Crystal & Space group & Case & Method & Remark & Isotropic HFCC for ¹³C [MHz] & b(¹³C) (where A∥ = a + 2b) [MHz] & Integrated spin magnetization in the atom's Voronoi volume [electrons] \\
\hline
4H-SiC & - & nearest-neighbor Sc$_{Si}$–O$_{C}$ pair, 4H polytype, charge 0, spin 1/2, on the hexagonal site of C and the quasi-cubic site of Si, about C1 symmetry, nucleus: C with 4 Si at 1.86 to 1.89 Å, 1.86 Å from the atom with the most spin, the lower in isotropic coupling's size of 2 such & PBEsol on HSE06 geometries & - & 13.8 & 5.08 & 0.058 \\
C & Fd-3m & Ge on C's site next to a vacancy of C, charge -1, spin 1/2, about C2h symmetry, nucleus: C with 4 C at 1.52 to 1.56 Å, 1.52 Å from the atom with the most spin, mean of 4 alike & PBEsol on HSE06 geometries & not a gapped ground state in this method & -4.24 & 1.37 & 0.007 \\